{"compound": "B2H6 on the 0.25 ML fcc-O (2×2) precovered Ir(111) surface", "system": "intact molecule, surface coverage 0.98 nm^-2", "method": "vdW-DF2", "remark": "not checked against measurements; at best metastable, as a reacted form is lower in r2SCAN+rVV10", "adsorption energy (negative if bound) [eV]": -0.26}
{"compound": "a free-standing (011) film of 4 cation layers cut from monoclinic (P21/c) ZrO2", "system": "bare", "method": "one-shot HSE06 on r²SCAN+rVV10 orbitals and geometries", "remark": "not checked against measurements; the k-mesh can miss a band edge", "electron affinity (from the bulk band edge, mean of both faces) [eV]": 1.75}
{"compound": "a-InGaZnO4 cooled at a rate of 270 × 10¹² K/s", "system": "Zn atom (bonded to 4 O; 2.38 Å from the defect) at interstitial H (charge -1; as a hydroxyl; nearest metals Zn at 2.4 Å, Zn at 2.5 Å, Ga at 2.5 Å, Zn at 2.9 Å and Zn at 3.1 Å)", "method": "r2SCAN", "remark": "such values missed their lab check; a learned potential made the glass; metals trap two of the electrons, and in HSE06 such forms are almost never as stable as charge +1", "quadrupole coupling C_Q of ⁶⁷Zn [MHz]": -19.5, "field-gradient asymmetry η": 0.54}
{"compound": "reaction [Ni(H2O)6]²⁺ + C3H10N2 ⇌ [Ni(C3H10N2)(H2O)4]²⁺ + 2 H2O in aqueous solution", "system": "ligand, in any protonation state: 1,3-diaminopropane", "method": "r²SCAN-D4/SMD//B3LYP-D4 with 12 explicit outer waters", "remark": "the same calculation in ωB97M-V/SMD missed its lab check; the method's mean absolute error on like measurements is 1.9 log units", "log10 of the binding constant at 25 °C": 11.4}
{"compound": "the gas-phase dissociation TaPhF4 → TaPhF3 + F", "method": "ωB97M-V//ωB97X-D3(BJ)", "remark": "not checked against measurements", "bond dissociation energy at 0 K [eV]": 6.11}
{"compound": "ligand-exchange pathway from BBr3 + Al(CH3)3 to BBr2CH3 + Al(CH3)2Br in the gas phase", "method": "PW6B95-D3(BJ)//ωB97X-D3(BJ)", "remark": "not checked against measurements", "activation enthalpy at 298 K (from separated reactants, singlet path) [kJ/mol]": -2.2}
{"compound": "isolated neutral Pd–W atom pair", "system": "state: lowest found, energy reference: free atoms", "method": "scalar-relativistic PBE0", "remark": "not checked against measurements", "interaction energy (0.4 Å apart) [eV]": 7661.5, "interaction energy (0.45 Å apart) [eV]": 5299.9, "interaction energy (0.5 Å apart) [eV]": 3738.5, "interaction energy (0.6 Å apart) [eV]": 2008.1, "interaction energy (0.7 Å apart) [eV]": 1145.9, "interaction energy (0.8 Å apart) [eV]": 666.1}
{"compound": "gaseous Ru(NH2)(OH)F4", "method": "ωB97X-D3(BJ)", "remark": "spin-contaminated", "dipole moment [D]": 6.68}
{"compound": "clean Cu(111) surface", "system": "reaction Ru(dmbd)(CO)3 → Ru(dmbd)(CO)2* + CO* (Ru(dmbd)(CO)3 = tricarbonyl(2,3-dimethylbutadiene)ruthenium) at a full inhibitor layer of butylphosphonic acid (bound by BuPO3H2 → PC4H10O3* + ½ H2; 5.4 per nm²), less one molecule per cell,, 1.48 nm² supercell, gas pressure 10 Pa", "method": "transition-state theory on r²SCAN+rVV10", "remark": "not checked against measurements; a higher saddle may lie on the way; from a constrained structure, not a true saddle; the inhibitors move aside, over an unknown barrier; the reference layer relaxed to a lower form; the top may be a constrained point on the way into the layer; with estimated vibrations", "Arrhenius activation energy of the reaction from the adsorbed state (250 °C) [eV]": 2.22, "log10 of the prefactor of the reaction from the adsorbed state in s⁻¹ (250 °C)": 11.1, "log10 of the rate constant of the reaction from the adsorbed state in s⁻¹ (250 °C)": -10.3, "log10 of the reverse rate constant in s⁻¹ (250 °C)": 8.6, "log10 of the forward rate per site in s⁻¹, ignoring the reverse reaction (250 °C)": -20.9}
{"compound": "Mo(CH3C(CH2)(CH3)N)((CH3)3CN)(ads) → Mo((CH3)3CN)(ads) + CH3C(CH2)(CH3)N(ads) on Mo(321)", "method": "harmonic transition-state theory on optB88-vdW//rev-vdW-DF2", "remark": "the same calculation in rev-vdW-DF2 missed its lab check on barriers", "log10 of the forward rate constant in s⁻¹ (200 °C)": -2.5, "log10 of the forward rate constant in s⁻¹ (300 °C)": 0.2, "log10 of the forward rate constant in s⁻¹ (400 °C)": 2.1, "log10 of the backward rate constant in s⁻¹ (300 °C, per site at unit coverages)": 2.4}
{"compound": "gaseous Ru(allyl)I(CO)3", "system": "name: (allyl)tricarbonyliodoruthenium", "method": "ωB97M-V//ωB97X-D3(BJ)", "remark": "not checked against measurements; probably a little low, as the bonds to iodine come out too short", "vertical electron affinity [eV]": 0.10, "anion vertical detachment energy (the anion is rearranged) [eV]": 2.72}
{"compound": "180° ferroelectric domain wall parallel to (010) in the polar orthorhombic (Pca2_1) phase of HfO2", "system": "same tetragonal pattern in both domains, no polar-layer offset, 0% strain along a and -3% along b, both perpendicular to the polarization", "method": "r2SCAN", "remark": "not checked against measurements", "wall energy [mJ/m²]": 478.8, "barrier for the whole wall to move one step (with oxygen staying in its cation tetrahedron) [mJ/m²]": 108.2, "change in polarization across the wall (with oxygen staying in its cation tetrahedron) [μC/cm²]": 114.9}
{"compound": "(OH + H)/Si(100)-(2×1) with one pair on every dimer and all pairs oriented alike along the row", "system": "band of the bend of OH bonded to Si (mixed with the motion of the slab's own bonds; 4 modes per cell), supercell cross-section 1.2 nm²", "method": "rev-vdW-DF2", "remark": "not checked against measurements", "infrared intensity (per cell, field normal to the surface) [km/mol]": 79}
{"compound": "elementary step CH3O* + * → CH3* + O* on TaSi2(10-12) with Si termination", "method": "harmonic transition-state theory on rev-vdW-DF2", "remark": "this method missed its lab check on barriers; a structure isn't fully relaxed; the surface itself rearranges", "log10 of the forward rate constant in s⁻¹ (200 °C)": 0.9, "log10 of the forward rate constant in s⁻¹ (300 °C)": 3.1, "log10 of the forward rate constant in s⁻¹ (400 °C)": 4.7}
{"compound": "reaction of Ni(CH2CHCH2)2 with N2H4 to form Ni(CH2CHCH2)(NH2NH) and CH3CHCH2 in the gas phase", "method": "r²SCAN-D4//ωB97X-D3(BJ)", "remark": "the same calculation in ωB97M-V missed its lab check on activation energies", "activation enthalpy at 298 K (from separated reactants, singlet path) [kJ/mol]": 39.7}
{"compound": "gaseous AuCl(CO)", "system": "name: carbonylchlorogold", "method": "ωB97X-D3(BJ)", "Au-Cl distance [Å]": 2.237, "Au-C distance [Å]": 1.906, "C-Au-Cl angle [degrees]": 180}
{"compound": "GaN (gallium mononitride)", "system": "antisite nitrogen on the gallium sublattice, charge -1, spin 1/2, about Cs symmetry, nucleus: N with 1 N at 1.46 Å and 3 Ga at 1.98 to 2.14 Å, 1.46 Å from the atom with the most spin, mean of 2 alike", "method": "PBEsol on HSE06 geometries", "isotropic ¹⁴N hyperfine coupling a [MHz]": -2.75, "axial ¹⁴N hyperfine coupling b (A∥ = a + 2b) [MHz]": 3.23, "quadrupole coupling eQVzz/h of ¹⁴N [MHz]": 3.28, "net spin on the atom (in its Voronoi cell) [electrons]": 0.063}
{"compound": "the reaction Al(C2H5)(Cp)* → Al(Cp)* + C2H5* on Al-terminated RuAl(100)", "method": "rev-vdW-DF2", "remark": "this method missed its lab check", "activation barrier from the adsorbed reactant [eV]": 0.67}
{"compound": "reorganized amorphous SiO2 surface with fluorine after HF adsorption to a coverage of 4.1 nm⁻²", "system": "removal of one surface atom as SiF4(g), 1.45 nm^2 surface supercell", "method": "r²SCAN+rVV10", "remark": "not checked against measurements; a rebuilt layer, which a real surface needn't reach; an upper bound; one patch of a glass that a learned potential made", "removal energy (at the easiest site found, with any ligands taken from the surface) [eV]": 0.97}
{"compound": "clean Ru(0001) surface", "system": "C atom (bonded to 2 H and C, and to 2 Ru of the surface; one of 2 alike) of intact adsorbed C2H4, at a coverage of 0.99/nm²", "method": "RPBE ΔSCF on r²SCAN+rVV10 geometries", "core-level C 1s binding energy (from the Fermi level, calibrated to one measured line) [eV]": 284.33}
{"compound": "B3-type GaN with cation-site occupancies of 16.7% Ca and 16.7% Si", "system": "zero stress, one Ga32Ca8Si8N48 special quasirandom structure (SQS)", "method": "PBEsol", "remark": "not checked against measurements", "lattice constant a [Å]": 4.556}
{"compound": "atomic Br adsorbed on Si-terminated tetragonal MoSi2(112)", "method": "RPBE//rev-vdW-DF2", "remark": "the same calculation in rev-vdW-DF2 missed its lab check on binding energies", "harmonic free energy of adsorption at 10 Pa (200 °C) [eV]": -1.92, "harmonic free energy of adsorption at 10 Pa (300 °C) [eV]": -1.72, "harmonic free energy of adsorption at 10 Pa (400 °C) [eV]": -1.52}
{"compound": "the gas-phase dissociation WCl3 → WCl2 + Cl", "method": "CCSD(T)//ωB97X-D3(BJ)", "remark": "not checked against measurements; a ground state's spin is unsure", "bond dissociation energy at 0 K [eV]": 4.37}
{"compound": "amorphous In-Ga-Zn oxide (In:Ga:Zn = 1:4:1)", "system": "O atom (of those within 4 Å) whose 1s level changes most at an O vacancy holding one H (charge +1)", "method": "LAK ΔSCF on r²SCAN geometries", "remark": "not checked against measurements; a learned potential made the glass; some sites include a lasting rearrangement of the glass", "scatter (1σ) of the core-level O 1s binding-energy shift (over 6 sites) [eV]": 0.44}